Simulation summary

ErMnO3 [P63cm] by r2SCAN+U (remark: 4f levels left out; 4f moments left out) -> gap slope with pressure 10.4 meV/GPa, calculated gap slope with log volume -1.78 eV, calculated least direct gap slope with log volume -1.78 eV, log moment slope with log volume 0.30, hydrostatic bulk modulus 172 GPa
Ca2Pd4InSn3 [P-4m2] by r2SCAN meta-GGA -> nearest neighbours (Pd–Sn) 2.60 Å, nearest neighbours (Pd–In) 2.71 Å, nearest neighbours (Ca–Sn) 3.42 Å
CrMgPd14 [No. 123] by r2SCAN meta-GGA -> plasma frequency 4.50 eV, rms Fermi velocity 2.94 ×10⁵ m/s, resistivity times mean free path 8.66 ×10⁻¹⁶ Ω m², lowest plasma frequency 4.14 eV, highest plasma frequency 4.66 eV, resistivity times mean free path along best axis 8.25 ×10⁻¹⁶ Ω m²
Ni2Sr [No. 12] by r2SCAN meta-GGA (remark: metallic, and in good metals electrons carry most of the heat) -> bulk over shear modulus 2.55, longitudinal sound speed 4.19 km/s, transverse sound speed 2.12 km/s, mean sound speed 2.38 km/s, Debye temperature 264 K, minimum lattice thermal conductivity 0.65 W/(m K)
antiperovskite CInTi3 [No. 221] by r2SCAN meta-GGA -> mean Bader basin volume (Ti) 11.2 Å³, mean Bader basin volume (In) 28.0 Å³, mean Bader basin volume (C) 14.3 Å³
Br4ClTl5 [No. 71] by r2SCAN+rVV10 shifted to the HSE06 gap -> refractive index at 589 nm (along a) 2.31, refractive index at 589 nm (along b) 2.32, refractive index at 589 nm (along c) 2.31
CrMn2O4 [No. 2] by HSE06 hybrid DFT -> sizes of the largest moments within atomic spheres (Mn) 4.03 μB, sizes of the largest moments within atomic spheres (Cr) 2.47 μB
La3Ni7Pd2 [No. 166] by r2SCAN meta-GGA -> electrons per atom (filled shells, Pd 4d) 9.3, band centre from the Fermi level (filled shells, Pd 4d) -3.24 eV